First-principles data

Compound & Symmetry & Functional & Result & experimental value \\
\hline
1T'-WTe2 & P21/m & r2SCAN+rVV10 & crystallographic density D$_x$ 9.18 g cm⁻³; formation energy ΔE$_{cp}$ relative to the most competing phases -70 meV/atom; cohesive energy of the solid 4.55 eV atom⁻¹; Fermi-level density of states 0.13 per eV per atom & WTe2 (Pmn21): density = 9.43 g/cm³ \\
Ta$_4$VSi$_3$ (tantalum vanadium silicide) & I4/mcm & r2SCAN meta-GGA & crystallographic density D$_x$ 11.78 g cm⁻³; formation energy ΔE$_{cp}$ relative to the most competing phases 43 meV/atom; cohesive energy of the solid 6.96 eV atom⁻¹; Fermi-level density of states 0.42 per eV per atom & - \\
Ni$_2$Pt$_2$B (nickel platinum boride) & P6$_3$/mmc & r2SCAN meta-GGA & crystallographic density D$_x$ 14.67 g cm⁻³; formation energy ΔE$_{cp}$ relative to the most competing phases 127 meV/atom; cohesive energy of the solid 5.48 eV atom⁻¹; Fermi-level density of states 0.81 per eV per atom & - \\
Pt$_2$Hf$_7$N$_6$ (platinum hafnium nitride) & P6$_3$/mmc & r2SCAN meta-GGA & crystallographic density D$_x$ 13.54 g cm⁻³; formation energy ΔE$_{cp}$ relative to the most competing phases 225 meV/atom; cohesive energy of the solid 7.19 eV atom⁻¹; Fermi-level density of states 0.29 per eV per atom & - \\
Zr2CO & R-3m & r2SCAN meta-GGA & crystallographic density D$_x$ 6.91 g cm⁻³; formation energy ΔE$_{cp}$ relative to the most competing phases 26 meV/atom; Fermi-level density of states 0.26 per eV per atom & - \\
Ti2CN & Pmma & r2SCAN meta-GGA & crystallographic density D$_x$ 5.16 g cm⁻³; formation energy ΔE$_{cp}$ relative to the most competing phases 7 meV/atom; cohesive energy of the solid 6.94 eV atom⁻¹; Fermi-level density of states 0.29 per eV per atom & - \\
La-Ir-In compound La$_{19}$Ir$_4$In$_{17}$ & P4/m & r2SCAN meta-GGA & crystallographic density D$_x$ 7.62 g cm⁻³; formation energy ΔE$_{cp}$ relative to the most competing phases 19 meV/atom; cohesive energy of the solid 4.29 eV atom⁻¹; Fermi-level density of states 0.65 per eV per atom & - \\
Bi6IrO12 & R-3 & r2SCAN meta-GGA & crystallographic density D$_x$ 9.44 g cm⁻³; formation energy ΔE$_{cp}$ relative to the most competing phases 17 meV/atom; cohesive energy of the solid 4.07 eV atom⁻¹ & - \\
HfMoO$_5$ (hafnium molybdenum oxide) & C2/c & r2SCAN meta-GGA & crystallographic density D$_x$ 5.20 g cm⁻³; formation energy ΔE$_{cp}$ relative to the most competing phases 92 meV/atom; cohesive energy of the solid 6.47 eV atom⁻¹ & - \\
CaSnTe$_2$ (calcium tin telluride) & R-3m & r2SCAN+rVV10 & crystallographic density D$_x$ 5.35 g cm⁻³; cohesive energy of the solid 3.75 eV atom⁻¹ & - \\
Ba$_2$ScInTe$_5$ (barium scandium indium telluride) & Cmc2$_1$ & r2SCAN+rVV10 & crystallographic density D$_x$ 5.61 g cm⁻³; formation energy ΔE$_{cp}$ relative to the most competing phases 6 meV/atom; cohesive energy of the solid 4.11 eV atom⁻¹ & - \\
cadmium fluorosulfate (CdS$_2$O$_6$F$_2$) & P-3 & r2SCAN+D4 & crystallographic density D$_x$ 3.23 g cm⁻³; formation energy ΔE$_{cp}$ relative to the most competing phases -39 meV/atom & - \\
(NH4)3CsSn4Cl12 & I23 & r2SCAN+rVV10 & crystallographic density D$_x$ 2.73 g cm⁻³; cohesive energy of the solid 3.26 eV atom⁻¹ & - \\
dimolybdenum pentoxide (Mo$_2$O$_5$) & C2/m & r2SCAN+U & crystallographic density D$_x$ 4.68 g cm⁻³; formation energy ΔE$_{cp}$ relative to the most competing phases 42 meV/atom & - \\
SrSnTe2 & Pm & r2SCAN meta-GGA & crystallographic density D$_x$ 5.27 g cm⁻³; formation energy ΔE$_{cp}$ relative to the most competing phases 16 meV/atom; cohesive energy of the solid 3.54 eV atom⁻¹ & - \\
trihafnium tetranitride (Hf$_3$N$_4$) & Imma & r2SCAN meta-GGA & crystallographic density D$_x$ 10.61 g cm⁻³; formation energy ΔE$_{cp}$ relative to the most competing phases 16 meV/atom; cohesive energy of the solid 7.32 eV atom⁻¹ & Hf3N4 (cubic (c-Hf3N4), I-43d): density = 13.06 g/cm³ \\